formula	symmetry	system	method	remark	result
C1 N2 Zr3	P-3m1, trigonal	(10-10) face, 8.5 Å thick layer	GGA-PBEsol	-	average nearest-neighbour interatomic distance 2.139 Å; geometric slab thickness excluding atomic radii 7.109 Å; smallest interatomic separation 2.026 Å
rock-salt TiN	Fm-3m	(110) surface, 4.5 Å film	GGA-PBEsol	-	average nearest-neighbour interatomic distance 2.042 Å; geometric slab thickness excluding atomic radii 2.934 Å; smallest interatomic separation 1.995 Å
TiAl (titanium aluminide)	-	film, in (110) orientation,, ~10 Å thick ({100} of the parent cubic lattice), outermost Al replaced by Ge	GGA-PBE	-	average nearest-neighbour interatomic distance 2.804 Å; vertical distance between the top and bottom atoms 7.947 Å; nearest-neighbour distance from a substitution site to the rest of the slab 2.793 Å
Hf1 Se1 Te1	P3m1, trigonal	2D form, 2L	PBE+D3(BJ)	-	average nearest-neighbour interatomic distance 2.735 Å; vertical distance between the top and bottom atoms 9.767 Å; mean interlayer spacing ⟨d⟩ 6.393 Å
Hf-W-Ni compound HfWNi4	C2/m, monoclinic	(100) face, 7.8 Å thick layer	GGA-PBEsol	-	average nearest-neighbour interatomic distance 2.501 Å; geometric slab thickness excluding atomic radii 6.372 Å; smallest interatomic separation 2.441 Å
ordered W0.5Mo0.5GeSi	Cmmm, orthorhombic	(010) face, 8.1 Å thick layer	GGA-PBE	-	average nearest-neighbour interatomic distance 2.560 Å; geometric slab thickness excluding atomic radii 7.244 Å; smallest interatomic separation 2.423 Å
Ir-Al compound IrAl3	R-3m, rhombohedral	(11-20) face, 7.2 Å thick layer	r²SCAN	-	average nearest-neighbour interatomic distance 2.563 Å; geometric slab thickness excluding atomic radii 5.742 Å; smallest interatomic separation 2.448 Å
hexagonal close-packed rhodium	-	(10-11) face, 8.3 Å thick layer	GGA-PBE	-	average nearest-neighbour interatomic distance 2.661 Å; geometric slab thickness excluding atomic radii 6.439 Å; smallest interatomic separation 2.654 Å
1T-titanium diselenide	P-3m1, trigonal	2D form, 1L	PBE+D3(BJ)	-	average nearest-neighbour interatomic distance 2.549 Å; vertical distance between the top and bottom atoms 3.139 Å; lattice constant a 3.479 Å
ordered In0.5Ga0.5Se0.5Te0.5	R3m, rhombohedral	2D form, 1L	r2SCAN+D3(BJ)	-	average nearest-neighbour interatomic distance 2.634 Å; vertical distance between the top and bottom atoms 5.144 Å; lattice constant a 4.043 Å
wurtzite mercury telluride	-	(10-10) face, 8.0 Å thick layer	GGA-PBEsol	-	average nearest-neighbour interatomic distance 2.752 Å; geometric slab thickness excluding atomic radii 5.776 Å; smallest interatomic separation 2.712 Å
Ge2 Si2 Ta1 Ti1	F222, orthorhombic	(110) face, 6.3 Å thick layer	GGA-PBEsol	-	average nearest-neighbour interatomic distance 2.463 Å; geometric slab thickness excluding atomic radii 5.972 Å; smallest interatomic separation 2.421 Å
FeCo2Si6 (iron cobalt silicide)	P-3m1, trigonal	(10-10) face, 6.5 Å thick layer	GGA-PBEsol	doubtful	average nearest-neighbour interatomic distance 2.255 Å; geometric slab thickness excluding atomic radii 5.368 Å; smallest interatomic separation 2.241 Å
Mn2Fe2Co	C2/m	(110) surface, 11.1 Å film	GGA-PBEsol	-	average nearest-neighbour interatomic distance 2.359 Å; geometric slab thickness excluding atomic radii 10.07 Å; smallest interatomic separation 2.293 Å
PtPdSi2 (platinum palladium silicide)	Pmn21, orthorhombic	(100) face, 3.5 Å thick layer	GGA-PBEsol	-	average nearest-neighbour interatomic distance 2.411 Å; geometric slab thickness excluding atomic radii 2.550 Å; smallest interatomic separation 2.411 Å
Th2S3-type titanium(III) oxide	Pnma, orthorhombic	(100) face, 7.8 Å thick layer	GGA-PBEsol	-	average nearest-neighbour interatomic distance 1.979 Å; geometric slab thickness excluding atomic radii 7.511 Å; smallest interatomic separation 1.839 Å
C1 Ge2 Sn2	Cm, monoclinic	(010) face, 5.9 Å thick layer	GGA-PBE	-	average nearest-neighbour interatomic distance 2.262 Å; geometric slab thickness excluding atomic radii 5.052 Å; smallest interatomic separation 1.398 Å
NiSi	Pmmn	(100) surface, 8.9 Å film	GGA-PBEsol	-	average nearest-neighbour interatomic distance 2.299 Å; geometric slab thickness excluding atomic radii 7.319 Å; smallest interatomic separation 2.245 Å
VNbN2 (vanadium niobium nitride)	Cmc21, orthorhombic	(110) face, 7.9 Å thick layer	GGA-PBEsol	-	average nearest-neighbour interatomic distance 2.054 Å; geometric slab thickness excluding atomic radii 6.800 Å; smallest interatomic separation 2.022 Å
Mg-Al compound MgAl2	P-3m1, trigonal	(0001) face, 14.3 Å thick layer	GGA-PBEsol	-	average nearest-neighbour interatomic distance 2.920 Å; geometric slab thickness excluding atomic radii 12.18 Å; smallest interatomic separation 2.838 Å
NaCl-type barium selenide	-	(110) face, 4.7 Å thick layer	GGA-PBE	-	average nearest-neighbour interatomic distance 3.092 Å; geometric slab thickness excluding atomic radii 2.094 Å; smallest interatomic separation 3.092 Å
YSc2In2N5 (yttrium scandium indium nitride)	Immm, orthorhombic	(010) face, 7.0 Å thick layer	GGA-PBEsol	-	average nearest-neighbour interatomic distance 2.256 Å; geometric slab thickness excluding atomic radii 4.828 Å; smallest interatomic separation 2.170 Å
ordered Cd0.5Zn0.5Te	P3m1, trigonal	(11-20) face, 4.4 Å thick layer	r²SCAN	-	average nearest-neighbour interatomic distance 2.622 Å; geometric slab thickness excluding atomic radii 2.914 Å; smallest interatomic separation 2.571 Å
Cl1 Mn1 P1 Zn1	R3m, rhombohedral	2D form, 2L	PBE+D3(BJ)	not the ground state	average nearest-neighbour interatomic distance 2.355 Å; vertical distance between the top and bottom atoms 10.03 Å; mean interlayer spacing ⟨d⟩ 6.581 Å